DFT results

Formula	Space group	Case	Method	Remark	Theoretical bandgap [eV]	measured
BaPd2Au (11-20)	R-3m	4.6 Å thick film	HSE06	-	0.00	-
YAuSi (11-20)	P6_3mc	10.6 Å thick film	HISS+SOC	-	0.00	-
Pt2NiCuAl6	Cm	-	HSE06	-	0.00	-
YNi2Al2	I4/mmm	-	LDA	-	0.00	-
TlFeS2	C2/m	(100) surface, 10.1 Å film	PBEsol+DMFT	not the ground state	0.00	-
Li2GeS3	Imm2	-	SG4	-	1.28	-
Zr2NbSi2	P4/mbm	-	HSEsol	-	0.00	-
VMo	-	(001)-oriented slab, around 12 Å thick, {100} surface in the parent cubic setting	SOGGA	-	0.00	-
Ni3AuSn6 (11-20)	R-3m	4.3 Å thick film	HSE06	-	0.00	-
Ra2PdO3 (100)	Immm	7.9 Å thick film	PBEsol	-	0.00	-
Ti2AlN MAX phase	-	-	LDA	-	0.00	band gap 0 eV (MAX phase, a metal, no gap)
Co8N (111)	Fm-3m	4.1 Å thick film	HSE06	-	0.00	-